First-principles data

1. HgZn₂Se₂Te [P3m1], In-on-Zn substitution (InZn) (next to 4 Se), substitution level 1/8: r²SCAN a 4.287 Å, unit-cell parameter c 10.45 Å, avg. dopant–NN distance (4 neighbors) 2.706 Å, ΔV_atom/V_atom 3.441 %
2. HfZrV₄ [F4̄3m], Ti-on-Hf substitution (Ti_{Hf}), substitution level 1/4: r²SCAN a 7.288 Å, avg. dopant–NN distance (16 neighbors) 3.007 Å, ΔV_atom/V_atom -0.911 %